Calculated properties

DFT (PBEsol) run on Re-Fe-Pd compound ReFePd (P3m1, #156) (remark: not the ground state; doubtful) finished: elastic stiffness c13 = 137.1 GPa, elastic stiffness c33 = 507.2 GPa, elastic stiffness c44 = 102.6 GPa, Voigt-Reuss-Hill Poisson ratio ν_VRH = 0.300, longitudinal sound speed in the polycrystalline material = 5.590 km s⁻¹, S-wave velocity of the polycrystalline material = 2.985 km s⁻¹